formula & method & remark & adsorption energy from the free atom (negative if bound) [eV] \\
\hline
isolated W adatom on Cu(111) covered with 0.25 ML of S & r2SCAN+rVV10 & this method missed its lab check on metal adatoms; the added element's arrangement is assumed & -7.090 \\
isolated Ru adatom on Ru(0001) with 0.25 ML of Cr substituted into the surface layer & RPBE & the same calculation in r2SCAN+rVV10 missed its lab check on metal adatoms; functionals disagree on its spin; the added element's arrangement is assumed & -5.035 \\
isolated Cu adatom on 2 ML of pseudomorphic W on Mo(110) & r2SCAN+rVV10 & this method missed its lab check on metal adatoms; the added element's arrangement is assumed & -3.874 \\
single Mo adatom on Co(0001) with Ag in a quarter of its top layer & RPBE & the same calculation in r2SCAN+rVV10 missed its lab check on metal adatoms; functionals disagree on its spin; the added element's arrangement is assumed & -3.715 \\
a single Ru adatom on Rh(111) with a quarter monolayer of Cl & DFT (PBEsol) & the same calculation in r2SCAN+rVV10 missed its lab check on metal adatoms; the adatom is metastable, as it's lower once it enters or rearranges the surface; functionals disagree on its spin; the added element's arrangement is assumed & -5.727 \\